Formula	Symmetry	Case	Method	Remark	Result
Co3U2Si	P6_3/mmc	(10-10) surface, 4.4 Å thin film	DFT-LDA	-	density of states within about 0.2 eV of the Fermi energy 2.012 states/eV per atom; electron spin polarization in an energy window around EF 38.82 %; largest single-site spin moment (m_max) 1.502 μB
WMoSi2	P4mm	(110) surface, 13.4 Å film	r²SCAN+SOC	-	density of states within about 0.2 eV of the Fermi energy 0.419 states/eV per atom
tetragonal Fe2B	I4/mcm	(101) surface, 4.8 Å film	MS2	-	density of states within about 0.2 eV of the Fermi energy 0.629 states/eV per atom; electron spin polarization in an energy window around EF -9.90 %; largest single-site spin moment (m_max) 2.632 μB
ScPd7Ga2	I4/mmm	(100) surface, 4.0 Å film	vdW-DF	doubtful	density of states within about 0.2 eV of the Fermi energy 0.454 states/eV per atom